DFT results

Calculations on S on Si's site next to interstitial O in diamond cubic Si (space group Fd-3m) (charge +1, spin 1/2, about C1 symmetry, nucleus: Si with 4 Si at 2.35 to 2.36 Å, 5.78 Å from the atom with the most spin) with HSE06 hybrid DFT (remark: the isotropic part lacks core polarization) yield an isotropic ²⁹Si hyperfine parameter A$_{iso}$ of -27.6 MHz and an anisotropic part b of the silicon-29 hyperfine interaction (where A∥ = a + 2b) of -1.88 MHz.